When VPtSSe3 (P3m1) is calculated with PBE+D3(BJ), the net magnetization is 0.21 μB per atom.
When NiO (F-43m) (on the lattice of ZnO) is calculated with GGA-PBEsol, the net magnetization is 0.97 μB per atom.
We ran r²SCAN on Ag4FeO3 (Cc) and found that its net magnetization is 0.00 μB per atom.
When Sr3VRhO6 (R-3c) is calculated with PBE+U, the net magnetization is 0.00 μB per atom.
We ran GGA-PBEsol on Ru5Rh3 (Im-3m) and found that its net magnetization is 0.28 μB per atom.
We ran GGA-PBE on SrCoIn4 (Pmma) and found that its net magnetization is 0.00 μB per atom.
We ran GGA-PBE on RbVCl3 (P63/mmc) (+2.25% (0001) biaxial strain, out-of-plane dimension fixed) and found that its net magnetization is 0.60 μB per atom.
We ran r²SCAN on CsCrSiO4 (Pnma) and found that its net magnetization is 0.43 μB per atom.